Computed values

DFT (r2SCAN) run on W4Mo (space group I4/m) finished: shear modulus = 153 GPa, Young's modulus = 395 GPa, Poisson ratio = 0.29, density = 17.4 g/cm³, hydrostatic bulk modulus = 311 GPa, universal anisotropy index = 0.05
r2SCAN+rVV10 run on CsRb2I2Br (space group I4/mmm) finished: mean Bader charge (Cs) = 0.82 e, mean Bader charge (Rb) = 0.83 e, mean Bader charge (I) = -0.82 e, mean Bader charge (Br) = -0.84 e